formula, space group, case, functional, remark, result
BiCr2SbO6, "R3, no. 146", -, PBE+U, -, unit cell dimension a 5.596 Å; c 13.89 Å
InBCO, -, 2D form, PW91, doubtful, ionization energy 7.35 eV